First-principles data

| Formula | Space group | Case | Theory | Result | lab value |
|---|---|---|---|---|---|
| ordered Mg$_{0.5}$Zn$_{0.5}$O | R$\bar{3}$m | under biaxial strain of -0.75% in the (0001) plane | rigid-ion Morse (force field) | lowest zone-center optical phonon frequency (negative if imaginary) 201.6 cm⁻¹ | - |
| CdGeCO | R3m | - | SevenNet-0 (machine-learned potential) | lowest zone-center optical phonon frequency (negative if imaginary) -85.44 cm⁻¹ | - |
| Ti$_{6}$CP$_{5}$ | P2/m | - | SevenNet-l3i5 (machine-learned potential) | lowest zone-center optical phonon frequency (negative if imaginary) 65.90 cm⁻¹ | - |
| ordered AlP$_{0.5}$As$_{0.5}$ | R3m | under uniaxial strain of -1.5% in the [11$\bar{2}$0] direction | GGA-PBE | lowest zone-center optical phonon frequency (negative if imaginary) 88.82 cm⁻¹ | - |
| Rb$_{2}$PdTe$_{2}$ | Immm | - | LDA | lowest zone-center optical phonon frequency (negative if imaginary) 42.87 cm⁻¹ | - |
| K2GeF6 | P-3m1 | - | r²SCAN | lowest zone-center optical phonon frequency (negative if imaginary) 86.07 cm⁻¹ | - |
| WTaGe$_{2}$Si$_{2}$ | P4/mmm | - | MACE-MPA-0 (machine-learned potential) | lowest zone-center optical phonon frequency (negative if imaginary) 89.77 cm⁻¹ | - |
| CsInMoS4 | F-43m | - | GGA-PBEsol | lowest zone-center optical phonon frequency (negative if imaginary) -74.54 cm⁻¹ | - |
| InAlPAs | R3m | - | PET-OMAD-S (machine-learned potential) | lowest zone-center optical phonon frequency (negative if imaginary) 56.42 cm⁻¹ | - |
| BiSbSe3 | R3m | - | LDA | lowest zone-center optical phonon frequency (negative if imaginary) 51.61 cm⁻¹ | - |
| rutile (TiO$_{2}$) | - | under biaxial strain of +1% in the (001) plane | LDA | lowest zone-center optical phonon frequency (negative if imaginary) 106.6 cm⁻¹; average electronic part of the relative permittivity 7.979; polarization-averaged long-wavelength refractive index 2.825; signed birefringence (n$_{ε}$ − n$_{ω}$) 0.273 | unstrained TiO2 (rutile, P42/mnm): electronic permittivity = 7.37 (weighted mean over directions), refractive index = 2.71 (pigment), size of the birefringence = 0.2869 (at 589 nm, 298 K) |
| cubic BaZrO$_{3}$ | - | at 4.5 GPa | GGA-PBE | lowest zone-center optical phonon frequency (negative if imaginary) 97.89 cm⁻¹; average electronic part of the relative permittivity 4.865; polarization-averaged long-wavelength refractive index 2.206; signed birefringence (n$_{ε}$ − n$_{ω}$) 0.000 | BaZrO3 (Pm-3m) at ambient pressure: electronic permittivity = 4 |